{"compound": "CuS (0001)", "space_group": "R3̄m", "method": "r²SCAN", "work function φ [eV]": 5.8}
{"compound": "Pd₃Pt₂In₃ (110)", "space_group": "Cmmm", "method": "r²SCAN", "work function φ [eV]": 4.5}
{"compound": "Ta₅W₂Mo₂B₂ (151)", "space_group": "Cmmm", "method": "r²SCAN", "work function φ [eV]": 4.3}
{"compound": "V2BeSi3", "space_group": "C2221", "system": "(031) surface", "method": "r²SCAN", "work function φ [eV]": 4.2}